Calculated properties

At the PBEsol level, SrCaNiGa in R3m, #160 shows a calculated E<sub>g</sub> of 0.00 eV.

At the SevenNet-0+D3(BJ) (machine-learned potential) level, ScTaO<sub>4</sub> in P2<sub>1</sub>/c, #14 shows a formation enthalpy of -3.26 eV/atom.

At the r²SCAN level, thorianite (ThO<sub>2</sub>) shows a lattice constant a of 5.603 angstrom, a calculated density of 9.973 g/cm^3, a mean distance to the closest neighbouring atom of 2.426 angstrom, a minimum distance from Th to its nearest neighbors of 2.426 angstrom and a d<sub>max</sub> from Th to its first coordination shell of 2.426 angstrom. Experimentally, it has a = 5.597 Å (cubic) and a density of 9.86 g/cm³ (thorianite, cubic).

At the r²SCAN level, In<sub>4</sub>GaP<sub>4</sub>As in I-4m2, #119 shows a lowest ω<sub>opt</sub>(Γ) (< 0 if imaginary) of 49.28 cm-1.